Compound; Space group; System; Method; Remark; Result
Si3N4 film on the Si(001) substrate; -; "Si atom (bonded to 4 Si at 2.29 to 2.45 Å; 3.3 Å from the defect's centre; 2.6 Å into the Si from the interface) at an N dangling bond (backed by two Si) (charge -1; 0.3 Å into the amorphous Si3N4 from the interface) in a stack"; r2SCAN ΔSCF on HSE06 geometries; "atoms' shifts narrowly missed their lab check; one small model of the interface; the frozen core made Si's shifts 12% too large in test molecules"; core-level Si 2p binding-energy shift (relative to the same atom without the defect) -0.48 eV
O adsorbed on clean Ru(10-10), coverage 1.1 nm⁻²; -; reaction 1/2 O2(g) → O(surface), 0.92 nm² surface cell; r2SCAN+rVV10; "this method missed its lab check; its electronic state is in doubt; r2SCAN+rVV10's magnetism here may be an artefact"; mean reaction energy (from zero up to this coverage) -2.87 eV
the aqueous cleavage of the Ge-Si bond of Ge(SiH3)F2-SiH3 (a cluster model of SiGe) by F⁻; -; 3 further explicit waters, etchant at 1 mol/L, associative path; LC-ωPBE-D3(BJ)/SMD//B3LYP-D4; this method missed its lab check; "Gibbs energy of the third intermediate relative to the separated reactants (with the bond broken and a new group on the center, 25 °C) 143.3 kJ/mol; Gibbs energy of the product complex relative to the separated reactants (25 °C) -18.5 kJ/mol"
ferroelectric orthorhombic (Pca2_1) HfO2(001) sandwiched between RhAl(110) electrodes under short-circuit conditions; -; 8-cation-layer monodomain film, abrupt interfaces, CsCl-type RhAl electrodes strained to match, cubic fluorite as the polarization reference; RPBE on r2SCAN+rVV10 geometries; not checked against measurements; out-of-plane electric field in the film (negative if it opposes the polarization) 2.0 MV/cm
In-doped polar orthorhombic HfO2 (Pca2₁) with In on 18.8% of cation sites and charge-compensating vacancies on 4.69% of O sites; -; σ = 0, Hf26In6O61 SQS (one configuration), monodomain, direction 1 = longest axis, direction 3 = +P defined from the fluorite structure; r2SCAN; "not checked against measurements; the polar phase is strongly distorted"; "piezoelectric constant d31 -1.9 pm/V; piezoelectric constant d32 -1.0 pm/V; piezoelectric constant d15 1.2 pm/V; piezoelectric constant d24 12.7 pm/V"
wurtzite AlN co-doped with Ga (16.7% of cation sites) and La (16.7% of cation sites); -; zero external stress, random alloy modelled by one Al32Ga8La8N48 SQS, no domain walls; r2SCAN+rVV10; not checked against measurements; "piezoelectric constant e33 1.17 C/m²; piezoelectric constant e31 -0.53 C/m²; piezoelectric constant e15 -0.52 C/m²; piezoelectric constant e31,f of a clamped film -0.91 C/m²"
free-standing (100) slab of polar orthorhombic (Pca21) HfO2 with 6 cation layers; -; polar axis along c, 1 HCl adsorbed on each surface per 25 Å² cell; one-shot HSE06 on r2SCAN+rVV10 orbitals and geometries; "this method missed its lab check; sensitive to the arrangement of H; the k-mesh can miss a band edge"; ionisation energy (from the bulk band edge, mean of both faces) 9.25 eV
freestanding Hf0.5Zr0.5O2 membrane with (110) faces and 8 cation layers, derived from the monoclinic P21/c polymorph; -; alternate-plane Hf/Zr ordering, ε_biaxial = -1.5%, bare surfaces; PBEsol on r2SCAN+rVV10 geometries; not checked against measurements; "surface energy (mean of both faces, relative to the equally strained crystal) 1.51 J/m2; energy relative to the bulk monoclinic (P21/c) phase without strain 453.3 meV per cation; energy of the equally strained crystal that it was cut from relative to the bulk monoclinic (P21/c) phase without strain 15.8 meV per cation; magnitude of the difference between its faces' vacuum levels 0.05 eV"
Si2Cl6* dissociation into SiCl2SiCl3* and Cl* on Si-terminated CoSi2(111) with 2.7 preadsorbed Co atoms per nm²; -; surface cell area 1.12 nm²; RPBE//rev-vdW-DF2; "DFT didn't follow the whole path; the saddle is mainly another motion than the bond's breaking; the reactant is unbound in this method, so this means little"; activation barrier from the adsorbed reactant 0.11 eV
a-SiO2 with an OH site density of 4.1 sites/nm²; -; "reaction O-H* + Ru(tmm)(CO)3 → O-Ru(CO)3(tmm·H)* (Ru(tmm)(CO)3 = tricarbonyl(trimethylenemethane)ruthenium) at a full inhibitor layer of (tert-butyl)(dimethylamino)dimethylsilane (bound by SiMe2(tBu)(NMe2) + H* → SiC6H15* + C2H7N; 2.1 per nm²), less one molecule per cell,, 1.45 nm² periodic slab, gas held at 10 Pa"; transition-state theory on ωB97M-V//r2SCAN+rVV10; "not checked against measurements; from a constrained structure, not a true saddle; one patch of a glass that a learned potential made; the product can fall back, so it assumes a further step that takes 1 s; the slab has a lower form; with estimated vibrations"; "log10 of the net rate per site in s⁻¹, ignoring competing reactions (150 °C) -8.9; log10 of the net rate per site in s⁻¹, ignoring competing reactions (250 °C) -9.4; log10 of the net rate per site in s⁻¹, ignoring competing reactions (350 °C) -10.2"
TiN (100), bare; -; "reaction [C4H7O]* + Ru(chd)(CO)3 → [C4H7O]Ru(chd)(CO)2* + CO (Ru(chd)(CO)3 = tricarbonyl(1,3-cyclohexadiene)ruthenium) at a full inhibitor layer of butanal (bound by butanal → C4H7O* + ½ H2; 5.6 per nm²), less one molecule per cell,, 1.78 nm² periodic slab, gas held at 10 Pa"; transition-state theory on r2SCAN+rVV10; "not checked against measurements; its electronic state is in doubt; with estimated vibrations"; "log10 of the prefactor of the reaction from the adsorbed state in s⁻¹ (250 °C) 11.3; log10 of the rate constant of the reaction from the adsorbed state in s⁻¹ (250 °C) -12.2"
NH3* dissociation to NH2* and H* on the Ir(111) surface with 1.9 preadsorbed EtCp ligands per nm²; -; surface cell area 1.61 nm²; harmonic transition-state theory on RPBE//rev-vdW-DF2; -; "log10 of the forward rate constant in s⁻¹ (200 °C) -1.2; log10 of the forward rate constant in s⁻¹ (300 °C) 1.1; log10 of the forward rate constant in s⁻¹ (400 °C) 2.8; log10 of the backward rate constant in s⁻¹ (300 °C, per site at unit coverages) 3.5"
otherwise chlorine-terminated Si(001) 2x1 surface; -; reaction AsH3(g) → AsH2* + H* (dissociative adsorption) at the two atoms of one dimer (bare Si and bare Si), 2.36 nm² surface cell; transition-state theory on rev-vdW-DF2//r2SCAN+rVV10; r2SCAN+rVV10 missed its lab check on barriers; "log10 of the rate of crossing the barrier in s⁻¹ (from the gas at 1 Torr, per free site, 800 °C) 4.5; log10 of the rate of crossing the barrier in s⁻¹ (from the gas at 1 Torr, per free site, 1000 °C) 4.3; log10 of the rate constant of crossing the barrier in s⁻¹ (from the adsorbed state, 400 °C) 9.3; log10 of the rate constant of crossing the barrier in s⁻¹ (from the adsorbed state, 600 °C) 10.1; log10 of the rate constant of crossing the barrier in s⁻¹ (from the adsorbed state, 800 °C) 10.6; log10 of the rate constant of crossing the barrier in s⁻¹ (from the adsorbed state, 1000 °C) 10.9"
transition state of the gas-phase reaction Hf(CH3O)(MeCp)2(CH3) + cyclo[OSiH2OSiH2] → Hf(OSiH2OSiH2CH3)(CH3O)(MeCp)2; -; "singlet path; second reactant: a molecular model of a siloxane ring of two Si; surface modeled: silica"; ωB97X-D3(BJ); -; "Si-C distance (forming bond) 2.68 Å; Si-C Mayer bond order (forming bond) 0.23"
the gas-phase dissociative electron attachment e⁻ + Mg(NH2)(NEt2) → Mg(NEt2)⁻ + NH2; -; -; r2SCAN-D4//ωB97X-D3(BJ); not checked against measurements; thermochemical threshold energy at 0 K 2.45 eV
beta-Si3N4; -; As dopant on a N site (As_N), As_N at Wyckoff position 6h, q = 0, relaxed off-center, orientational average; r2SCAN + T-matrix and Boltzmann transport; "this method missed its lab check; may not be converged in the phonon mesh; this method makes the pure crystal's conductivity far too high; a defect's relative effect may be much too large"; "threshold defect concentration (lowering the lattice thermal conductivity at 300 K by 10%) 3e+18 cm⁻³; threshold defect concentration (lowering the lattice thermal conductivity at 300 K by 50%) 4.4e+19 cm⁻³"
gas-phase reaction BH2(OEt) → BH2(OH) + C2H4; -; -; CCSD(T)//PBE0-D3(BJ); not checked against measurements; reaction enthalpy at 298 K 59.0 kJ/mol
reaction [Sn(OH)4(H2O)2] + C6H6O2 ⇌ [Sn(C6H4O2)(OH)2(H2O)2] + 2 H2O in aqueous solution; -; ligand, in any protonation state: catecholate; r2SCAN-D4/SMD//B3LYP-D4 with no outer waters; not checked against measurements, and ωB97M-V/SMD's mean absolute error on binding constants is 8.1 log units; log10 of the equilibrium constant at 25 °C 5.3
interstitial H2 molecule in a-InGaO with In:Ga = 1:5; -; mean over sites beside voids; HISS; "a learned potential made the glass; not checked against measurements"; "lowest single-hop barrier (charge 0, H2 moves to another place) 0.97 eV; lowest single-hop barrier (charge 0, from H2 to one H on metal and a hydroxyl) 0.98 eV"
reaction 1/2 [RhCl(PF3)2]2(g) + 1/2 H2O(g) → Rh(s) + 2 PF3(g) + 1/4 O2(g) + HCl(g); -; -; r2SCAN+rVV10//rev-vdW-DF2; this method missed its lab check, putting depositions too far uphill; "electronic reaction energy 2.87 eV; reaction free energy with each gas at 1 bar (200 °C) 0.97 eV; reaction free energy with each gas at 1 bar (300 °C) 0.62 eV; reaction free energy with each gas at 1 bar (400 °C) 0.29 eV"
amorphous InGaZnO4 (cooled at 270 K/ps); -; "O atom (bonded to 2 Ga and 1 Zn; to 2 Ga and 2 Zn without the defect; 3.55 Å from the defect) at an O vacancy (charge 0; the missing O was bonded to 1 In, 1 Ga and 1 Zn; nearest metals Zn at 1.3 Å, Ga at 2.0 Å, In at 2.4 Å, Ga at 3.2 Å and Ga at 3.5 Å)"; HSE06 on r2SCAN geometries; "such values missed their lab check; a learned potential made the glass; the sign means little, as η is near 1"; quadrupole coupling C_Q of ¹⁷O -3.30 MHz
polar orthorhombic (Pca21) ZrO2 with Al on 3.12% of the cation sites, Ga on 3.12% of the cation sites and compensating vacancies on 1.56% of the O sites; -; stress-free, one quasi-random Zr30AlGaO63 cell, single domain, axis 1 the long one and 3 along the polarization as counted from fluorite; HSE06; not checked against measurements; "piezoelectric constant d31 -4.0 pm/V; piezoelectric constant d32 -3.3 pm/V; piezoelectric constant d15 -4.8 pm/V; piezoelectric constant d24 14.1 pm/V"
Ni3S2; R32; r2SCAN structure; HSE06; -; mean Fermi velocity 5.11 ×10⁵ m/s
cubic BP; -; Sb dopant on a P site (Sb_P), charge state q = 0; HSE06 (partly with r2SCAN force constants) + T-matrix and Boltzmann transport; the same calculation in r2SCAN missed its lab check; "lattice thermal conductivity at 300 K (1e17 defects/cm³) 528 W/(m K); lattice thermal conductivity at 300 K (1e18 defects/cm³) 483 W/(m K); lattice thermal conductivity at 300 K (1e19 defects/cm³) 350 W/(m K); lattice thermal conductivity at 300 K (1e20 defects/cm³) 164 W/(m K); lattice thermal conductivity at 300 K (1e21 defects/cm³) 50.6 W/(m K)"
Mo; Im-3m; in compression along [111], other stresses relaxed; RPBE; past the first instability in r2SCAN; "true compressive stress (at 12% compressive strain) 54.6 GPa; true compressive stress (at 14% compressive strain) 69.4 GPa; true compressive stress (at 16% compressive strain) 85.3 GPa; true compressive stress (at 18% compressive strain) 103.0 GPa; true compressive stress (at 20% compressive strain) 125.4 GPa; true compressive stress (at 22% compressive strain) 154.9 GPa"
extra Al atom in low-density amorphous SiO2; -; q = +1 e, averaged over the simulation cells; r2SCAN; "not checked against measurements; the glass is a bond-switching model; an electronic state is unsure"; barrier to migrate 10 Å from its lowest site 2.44 eV
Cl at the coincidence interface of Rh(111) with Ti-terminated TiN(111); -; most stable site, one solute atom per 1.00 nm², matched at 16:13 surface cells, rotated by 13.9°, TiN strained by -0.4% and -0.4%; r2SCAN; an idealized interface, with no sites tried inside the TiN; "shortest Cl-Ti distance from the solute 2.31 Å; shortest Cl-Rh distance from the solute 2.33 Å; Bader charge of the Cl solute -0.61 e; Hirshfeld magnetic moment of the Cl solute 0.00 μB; Voronoi volume of the Cl solute 14.5 Å³"
gaseous LaBr2(NH2); -; name: amidodibromolanthanum; r2SCAN-D4//ωB97X-D3(BJ); not checked against measurements; "vertical ionization energy 9.07 eV; adiabatic ionization energy 8.38 eV; vertical electron affinity 1.03 eV; adiabatic electron affinity 1.10 eV; anion vertical detachment energy 1.18 eV"
free-standing (0001)-cut membrane of corundum-structured Ga2O3 (R-3c) comprising 6 cationic layers; -; 5.0 x 5.0 x 13.4 Å reference cell for hkl, uncovered surfaces; one-shot HSE06 on r2SCAN+rVV10 orbitals and geometries; "this method missed its lab check; the k-mesh can miss a band edge"; ionisation energy (from the bulk band edge, mean of both faces) 8.02 eV
amorphous In-Ga mixed oxide with a molar In-to-Ga ratio of 2:1; -; "O atom (bonded to 2 In and 1 Ga; 2.66 Å from the defect) at interstitial H (charge +1; as a hydroxyl; nearest metals In at 2.6 Å, In at 2.6 Å, In at 2.9 Å, In at 3.2 Å and Ga at 3.4 Å)"; r2SCAN; "such values missed their lab check; a learned potential made the glass"; "quadrupole coupling C_Q of ¹⁷O 4.59 MHz; field-gradient asymmetry η 0.41"
wurtzite AlN in which Be replaces 6.25% of the cations and 2.08% of the N sites are left vacant for charge compensation; -; zero external stress, random alloy modelled by one Al45Be3N47 SQS, no domain walls; HSE06; not checked against measurements; "piezoelectric constant e33 1.54 C/m²; piezoelectric constant e31 -0.53 C/m²; piezoelectric constant e15 -0.28 C/m²; piezoelectric constant e31,f of a clamped film -1.00 C/m²"
clean C54-TiSi2(001); -; "reaction MoO2Cl2 → MoO2Cl* + Cl* at a full inhibitor layer of 3-hexyne (bound by hexyne → C6H9* + H*; 2.6 per nm²), less one molecule per cell,, 1.57 nm² periodic slab, gas held at 10 Pa"; transition-state theory on optB88-vdW//r2SCAN+rVV10; "not checked against measurements; the slab has a lower form; with estimated vibrations"; log10 of the reverse rate constant in s⁻¹ (400 °C) 11.1